Calculated properties

Formula, Case, Functional, B–P separation [Å]
gaseous B(PH3)⁻, "triplet, anion of: (phosphine)boron", ωB97X-D3(BJ), 1.881